ZrSiO$_4$ (zirconium orthosilicate) [I4$_1$/amd, No. 141], Al$_\text{Zr}$ by DD-RSH-CAM (remark: this method missed its lab check) => highest stable charge 1 e, lowest stable charge -1 e
zinc-blende indium(III) arsenide [F$\bar{4}$3m, No. 216], Zn$_\text{In}$ by r²SCAN+rVV10 with HSE06 band edges (remark: this method missed its lab check) => highest stable charge 0.00 e, lowest stable charge -1 e
MgAl2O4 spinel [Fd-3m], interstitial H by DFT-HSE06 (remark: a lower state may be missing) => highest stable charge 1 e, lowest stable charge -1 e
t-tellurium, Sb$_\text{Te}$ by DFT-HSE06 (remark: this method missed its lab check) => highest stable charge 0.00 e, lowest stable charge -1 e
zinc-blende aluminium arsenide, Ge$_\text{Al}$ by r²SCAN with HSE06 band edges (remark: a further charge may be stable; this method missed its lab check) => highest stable charge 1 e, lowest stable charge 0.00 e
ZrO$_2$ (zirconium oxide) [P4$_2$/nmc, No. 137], Mo$_\text{Zr}$ by r²SCAN with HSE06 band edges => highest stable charge 2 e, lowest stable charge -2 e
ordered Ge$_{0.25}$Si$_{0.75}$ [P$\bar{4}$m2, No. 115], Fe$_\text{Ge}$, alloy with an ordered atomic arrangement by DD-RSH-CAM (remark: a further charge may be stable; this method missed its lab check) => highest stable charge 0.00 e, lowest stable charge -1 e
FeSi-type RuSi [P213], Sb on Si's site by r²SCAN with HSE06 band edges (remark: a further charge may be stable; this method missed its lab check) => highest stable charge 1 e, lowest stable charge 0.00 e